Calculated properties

lithium hexafluoroarsenate(V) in C2/m, monoclinic by PBEsol -> wavenumber of the lowest-lying optical phonon at the Brillouin zone centre (negative if imaginary) -41.51 cm^-1, orientationally averaged electronic relative permittivity εr,∞ 1.983, n_avg (long-wavelength limit, mean over directions) 1.408
Cr7Ge in Pm-3, cubic, +1% biaxial strain in (001), no Poisson relaxation by PBEsol -> wavenumber of the lowest-lying optical phonon at the Brillouin zone centre (negative if imaginary) 156.4 cm^-1
Co2SbAsS2 in P21, monoclinic, under uniaxial strain of +3% in the [001] direction by r2SCAN -> wavenumber of the lowest-lying optical phonon at the Brillouin zone centre (negative if imaginary) 126.4 cm^-1
MgZnK2F6 in Fm-3m, cubic by HSE06 -> wavenumber of the lowest-lying optical phonon at the Brillouin zone centre (negative if imaginary) 79.08 cm^-1
Ag2CdSiS4 in Pmn21, -2.4% biaxial strain in the (010) plane by r2SCAN -> wavenumber of the lowest-lying optical phonon at the Brillouin zone centre (negative if imaginary) 28.10 cm^-1, orientationally averaged electronic relative permittivity εr,∞ 5.823, n_avg (long-wavelength limit, mean over directions) 2.413
YNiSb in P63/mmc, hexagonal, constrained to the YNiAs lattice by PBEsol -> wavenumber of the lowest-lying optical phonon at the Brillouin zone centre (negative if imaginary) -101.5 cm^-1
calcia in P63/mmc, hexagonal by PET-OMat-S (machine-learned potential) -> wavenumber of the lowest-lying optical phonon at the Brillouin zone centre (negative if imaginary) 172.5 cm^-1
Na2CaHfTe4 in P2/m, monoclinic, P = 6 GPa by PBEsol (remark: doubtful: differences from other cells or methods may come from unequal k-meshes, smearings or other settings) -> wavenumber of the lowest-lying optical phonon at the Brillouin zone centre (negative if imaginary) 45.39 cm^-1
Ga4AlAs3N2 in C2, at 12 GPa by HSE06 -> wavenumber of the lowest-lying optical phonon at the Brillouin zone centre (negative if imaginary) 107.4 cm^-1
InAlBP3 in P3m1, on the lattice of InAlBAs3 by HSE06 -> wavenumber of the lowest-lying optical phonon at the Brillouin zone centre (negative if imaginary) 78.38 cm^-1
Ba2GeS4 in P21/m, monoclinic by PBEsol -> wavenumber of the lowest-lying optical phonon at the Brillouin zone centre (negative if imaginary) 50.39 cm^-1
TaCu2Al in P4mm, tetragonal by MACE-MPA-0 (machine-learned potential) -> wavenumber of the lowest-lying optical phonon at the Brillouin zone centre (negative if imaginary) 106.0 cm^-1